{"compound": "K3Ag3As2", "space_group": "R-3m", "method": "r2SCAN+rVV10", "mass density [g/cm³]": 4.56, "signed distance to the hull of all other phases (positive above) [meV atom⁻¹]": -31, "E_coh per atom [eV/atom]": 2.72}